| Formula | Space group | Case | Theory | Result |
|---|---|---|---|---|
| CoZnCr4O8 | F-43m | - | r²SCAN | electron effective mass m* 1.85 m0 |
| HfRhGe (hafnium rhodium germanide) | P-62m | ε_biax = +2% in the (0001) plane | r²SCAN | volume 16.5 Å^3/atom |
| ordered AgCl0.6I0.4 | Immm | ε_biax = +1% in the (001) plane | GFN1-xTB (tight binding) | calculated band gap E_g 1.55 eV |
| GeSb2SeTe3 | Imm2 | - | SevenNet-0 (machine-learned potential) | lowest ω_opt(Γ) (< 0 if imaginary) -98.27 1/cm |